Calculations on monoclinic Ba$_2$SrIn$_2$As$_4$ [C2/m, monoclinic] with PET-OMAD-S (machine-learned potential) yield a lowest optical phonon frequency at Γ (imaginary shown as negative) of 50.37 1/cm.

With SG4, we obtain for tetragonal La$_2$Pt$_3$HfGe$_4$ [P$\bar{4}$m2, tetragonal] (remark: doubtful: it includes the strain energy of another functional's geometry) a ΔE$_f$ of -0.99 eV/atom.

Calculations on a neutral O$_{\mathrm{i}}$ center in trigonal TiNiAl$_2$ [P3m1, trigonal] (36 atoms per supercell) with r²SCAN yield a maximum displacement of a host atom from its unrelaxed position of 0.299 Å.

Calculations on the (100) surface of ThFe2Si2 [I4/mmm] (6.0 Å film) with GGA-PBEsol yield a surface energy γ of 2.48 J m⁻².

Calculations on Lu substituting for V in rutile VO2 [P42/mnm] (1 in 8) with PBEsol+U yield a N(E) within ~0.4 eV of E$_F$ of 0.175 states/eV per atom, a spin polarization near E$_F$ of 99.45 %, a total spin magnetic moment of the cell of 6 Bohr magnetons and a largest on-site spin moment of 1.129 Bohr magnetons.

With GGA-PBEsol, we obtain for the (11$\bar{2}$0) trigonal ordered Cs$_{0.5}$K$_{0.5}$CdSb surface [P$\bar{3}$m1, trigonal] (slab thickness = 7.2 Å) a surface energy γ of 0.41 J m⁻².

Calculations on a neutral V$_{\mathrm{S}}$ center (site 5 of 5) in rhombohedral cadmium sulfide (CdS) [R3m, rhombohedral] (supercell size: 40 atoms, chemical potential limit: S-rich) with HSE yield a defect formation enthalpy ΔH$_f$ of 3.18 eV.

Calculations on Mg2Au [Pnma] with r²SCAN+D4 yield a N(E) within ~0.4 eV of E$_F$ of 0.315 states/eV per atom.

Calculations on the (0001) rhombohedral TaW$_2$Mo$_2$ surface [R$\bar{3}$m, rhombohedral] (slab thickness = 13.7 Å) with DFT-LDA yield a N(E) within ~0.2 eV of E$_F$ of 0.775 states/eV per atom.

Calculations on tetragonal CoPt$_2$Ni$_2$ [I4mm, tetragonal] with PBEsol+DMFT yield a largest long-lived d-shell local moment in the paramagnetic state of 1.360 Bohr magnetons and a largest unscreened (instantaneous) d-shell local moment of 1.801 Bohr magnetons.

With DFT-LDA, we obtain for a Br$_{\mathrm{Se}}$ center (next to 6 Pb) in rhombohedral PbSnSe$_2$ [R$\bar{3}$m, rhombohedral] (substitution level 1/16) a substitution energy E$_{sub}$ of -0.19 eV.

Calculations on tetragonal RhCu$_2$Al$_3$ [P4/mmm, tetragonal] with GGA-PBEsol yield a theoretical bandgap of 0.00 eV.

Calculations on the (11$\bar{2}$0) rhombohedral FrLuS$_2$ surface [R$\bar{3}$m, rhombohedral] (slab thickness = 6.0 Å) with GGA-PBEsol yield an ionization potential of 3.83 eV.

With DFT-LDA, we obtain for Zn substituting for In in InGa2AlP4 [Pmm2] (1 in 4) a theoretical widest band gap in the vicinity of the Fermi level of 1.295 eV and a theoretical HOMO-LUMO energy gap ΔE$_{HL}$ of 0.000 eV.

Calculations on a neutral Ge$_{\mathrm{Ni}}$ center in tetragonal LaNiRuGe$_2$ [I$\bar{4}$m2, tetragonal] (25 atoms per supercell) with vdW-DF2 yield a N(E) within ~0.4 eV of E$_F$ of 0.705 states/eV per atom.

With HSE, we obtain for the (100) surface of Ti4NiBi2 [I4/mcm] (10.5 Å film) a N(E) within ~0.2 eV of E$_F$ of 0.634 states/eV per atom.

With HSE, we obtain for a neutral V$_{\mathrm{Mo}}$ center in cubic Mo$_3$Ni [Pm$\bar{3}$n, cubic] (32 atoms per supercell) a N(E) within ~0.4 eV of E$_F$ of 0.761 states/eV per atom.

Calculations on the (001) surface of Ti6CO2 [Pnnm] (8.9 Å film) with r²SCAN yield an average nearest-neighbor distance of 2.029 Å, a separation of the film's two opposite outermost atomic planes of 7.340 Å and a shortest interatomic distance of 1.949 Å.

With DFT-LDA, we obtain for the (0001) surface of rhombohedral ferric oxide (Fe$_2$O$_3$) [R$\bar{3}$c, rhombohedral] (slab thickness = 6.6 Å) (remark: doubtful: it includes the strain energy of another functional's geometry) a surface energy γ of 1.68 J m⁻². Measurements on Fe2O3 (R-3c) find a mean surface energy of 1.35 J/m² (300 K).

With BEEF-vdW, we obtain for a Ru$_{\mathrm{Ir}}$ center in tetragonal BaIrNiSi$_2$ [I$\bar{4}$m2, tetragonal] (substitution level 1/5) (remark: doubtful: it includes the strain energy of another functional's geometry) a substitution energy E$_{sub}$ of 0.29 eV.

With GGA-PBEsol, we obtain for RuIrCuAl [P4mm] a N(E) within ~0.4 eV of E$_F$ of 0.764 states/eV per atom.

Calculations on tetragonal Mg$_2$RhAu$_4$ [I4/mmm, tetragonal] with r²SCAN yield a N(E) within ~0.4 eV of E$_F$ of 0.365 states/eV per atom.

With HISS, we obtain for the (101) surface of tetragonal silver tetrabromomercurate (Ag$_2$HgBr$_4$) [I$\bar{4}$2m, tetragonal] (slab thickness = 10.7 Å) a theoretical lowest direct bandgap of 3.227 eV.

With PET-OMat-S (machine-learned potential), we obtain for tetragonal Ir$_{12}$CoNi$_2$ [I4/m, tetragonal] a Debye temperature (elastic) of 403.3 K.